| Compound | Case | Functional | Remark | Length of the shortest adsorbate-to-surface H-Ga bond [Å] | Largest change in H-H bond length on adsorption [Å] |
|---|---|---|---|---|---|
| H$_2$/β-Ga$_2$O$_3$(010) (clean surface) | coverage 0.73 per nm², intact | r²SCAN+rVV10 | the surface is metastable, as it has a lower form; at best metastable, as a reacted form is lower in r2SCAN+rVV10 | 2.15 | 0.023 |